DFT results

* indium aluminum gallium phosphide (InAl₂GaP₄) in Pmm2: GFN1-xTB (tight binding) energy of mixing from InGa3P4 and InAl3P4 in the Pmm2 structure -31.93 meV/atom